optB86b-vdW predicts that a bilayer of BiTeCl (Te-Bi-Cl from the bottom) on BiTeCl (Cl-Bi-Te from the bottom) sliding from AcB CbA to AcB AcB stacking (bottom-up stacking notation, uppercase anions) (remark: not checked against measurements; sensitive to the choice of valence shells) has an interlayer binding energy (in AcB AcB stacking) of 19.48 meV/Å², a sliding barrier (out of AcB AcB stacking) of 32.07 meV per unit cell, a sliding barrier per area (out of AcB AcB stacking) of 2.064 meV/Å², a sliding barrier (out of AcB CbA stacking) of 15.79 meV per unit cell and a peak interlayer shear stress (out of AcB AcB stacking) of 414 MPa.
DFT-r2SCAN gives an O atom (neighbours Ga at 1.87 Å (which has 4 O), Ga at 1.89 Å (4 O), Zn at 1.99 Å (4 O)) in amorphous gallium zinc oxide with an atomic Ga:Zn ratio of 2:1 (undefected host, quenched structure no. 8) (remark: not checked against measurements; a learned potential made the glass) an initial-state oxygen 1s core-electron binding energy minus its mean value in the film without defects of 0.33 eV.
r2SCAN+rVV10 predicts that La-doped antipolar orthorhombic Pbca HfO₂ with 6.25% La on the cation sites and 1.56% charge-compensating O vacancies on the O sites (εxx = εyy = +1% referred to the polar phase's (111) plane, this phase's own lowest-energy orientation, one SQS realization, Hf₃₀La₂O₆₃) has a cell volume divided by the number of cation sites of 33.93 Å³ and a mean biaxial stress (tension positive) of 3.7 GPa.
DFT-r2SCAN gives Y on Ge's site next to a vacancy of O in alpha-quartz GeO2 (space group P3121) (charge +1) a Bader charge on a single Ge atom at 3.5 Å from the defect centre of 2.52 e, a ⟨q_Bader⟩ over 2 O atoms at 3.7 Å from the defect centre of -1.28 e, a Bader charge on a single Ge atom at 3.7 Å from the defect centre of 2.51 e, a Bader charge on a single O atom at 3.8 Å from the defect centre of -1.28 e, a Bader charge on a single O atom at 4.0 Å from the defect centre of -1.28 e and a Bader charge on a single O atom at 4.7 Å from the defect centre of -1.26 e.
DFT-HSE06 predicts that Ge on Al's site next to Zr on Al's site in wurtzite AlN (space group P63mc) (charge -1, spin 1/2, about Cs symmetry, nucleus: N with 3 Al at 1.85 to 1.89 Å and 1 Zr at 2.14 Å, 2.14 Å from the atom with the most spin, mean of 2 alike) has a ¹⁴N Fermi contact hyperfine constant of 0.27 MHz, a dipolar hyperfine coupling T of ¹⁴N (A∥ = A_iso + 2T) of 1.51 MHz, a ¹⁴N quadrupole coupling constant e²qQ/h of -0.85 MHz, an EFG asymmetry parameter η of 0.45, a ∫(ρ↑ − ρ↓) dV over the atom's Voronoi cell of 0.042 electrons and a l = 1 component of the spin population in the atom's PAW sphere of 0.011 electrons.
DFT-r2SCAN predicts that the C-Mg pair (Cᵢ–Mg_Si) in 4H-SiC (4H, q = -2, Si site (4 × C at 1.88–1.89 Å) + C site (4 × Si at 1.88–1.90 Å)) (remark: such values missed their lab check; the frozen core may make Si's shifts 10 to 20% too large) has an initial-state Si 2p BE shift vs. pristine bulk (one atom, 2.4 Å from defect center) of -1.02 eV, an initial-state Si 2p BE shift vs. pristine bulk (one atom, 2.5 Å from defect center) of -1.14 eV, an initial-state Si 2p BE shift vs. pristine bulk (one atom, 2.9 Å from defect center) of -1.11 eV, an initial-state Si 2p BE shift vs. pristine bulk (one atom, 3.6 Å from defect center) of -0.62 eV, an initial-state Si 2p BE shift vs. pristine bulk (one atom, 3.7 Å from defect center) of -0.93 eV and an initial-state Si 2p core-level binding-energy shift relative to the perfect crystal (single atom 3.9 Å from the defect center, lower value of the 2 inequivalent sites at that distance) of -0.89 eV.
ωB97X-D3(BJ) gives the reactant complex of the gas-phase abstraction Ru(acac)2(CO)2 + CH3 → Ru(CH3C(O)CHC(CH2)O)(acac)(CO)2 + CH4 (doublet; acac: acetylacetonate) a length of the C–H bond that is cleaved in the reaction of 1.10 Å, a C–H Mayer BO (bond cleaved in the reaction) of 0.94, a C-H internuclear distance for the bond formed in going from reactants to products of 2.74 Å and a MBO of the C–H bond that forms in the reaction of 0.03.
r2SCAN ΔSCF on r2SCAN+rVV10 geometries predicts that a surface Co atom (bonded to 9 Co, and to C and W of the adsorbate; level with the adsorbate-free surface's top heavy atom) beside the adsorbed product of the step W(CO)5* → W(CO)4* + CO* (earlier: W(CO)6 dissociates at its bond to CO) on clean Co(0001) (surface coverage 1.19 nm⁻²) (remark: its lab check passed, but had no case like this; its calibration, in a metal, may not carry over; the product may have lower forms; about the mean of a spin-split line) has a Co 2p3/2 core-level binding energy relative to EF (calibrated against one experimental peak) of 778.42 eV.
PW6B95-D3(BJ)//ωB97X-D3(BJ) gives the gas-phase silylation Rh(hfac)(CO)2 + SiHCl3 → Rh(SiCl3)(CO)2 + Hhfac (Hhfac: hexafluoroacetylacetone (enol), hfac: hexafluoroacetylacetonate) (remark: not checked against measurements; an atom bridges the metal and another atom in the product) a ΔHr(T = 298 K) of 87.6 kJ/mol.
r2SCAN+rVV10 gives antipolar orthorhombic (Pbca) ZrO2 with Al on 6.25% of the cation sites and H on 3.12% of the anion sites (stress-free, one quasi-random Zr30Al2O62H2 cell) a cell volume divided by the number of cation sites of 33.05 Å³.
DFT-HSE06 gives O_i near the a-HfO₂/a-InGaZnO₄ interface (1.1 Å into the amorphous HfO2 from interface 2, bonded to 1 Hf + 1 O + 1 Zn at charge +2, bonded to 3 Hf at charge -2) (remark: one site in one model; this method missed its lab check) a thermodynamic charge-state transition energy (0/-2) measured from the valence band top of amorphous InGaZnO₄ of 2.39 eV, an Ec − E(0/-2), amorphous InGaZnO₄ of 0.23 eV, a thermodynamic charge-state transition energy (0/-2) measured from the valence band top of amorphous HfO₂ of 1.89 eV and an Ec − E(0/-2), amorphous HfO₂ of 3.66 eV.
DFT-r2SCAN predicts that (100) cleavage of TiAl₃ (space group I4/mmm) (D0₂₂-type, symmetric mixed Ti/Al termination, interplanar spacing at the cut 1.91 Å) (remark: not checked against measurements; r2SCAN probably overstates the clean faces' magnetism) has a relaxed work of separation W_sep in the 1×1 surface cell (both surfaces combined) of 3.95 J/m², a sum of the unrelaxed surface energies of the two cleavage faces (γ1 + γ2) of 3.97 J/m², a peak tensile stress in unrelaxed cleavage of 25.7 GPa, a displacement jump at peak traction of 0.67 Å and an ideal work of separation per severed bond (no relaxation) of 0.51 eV.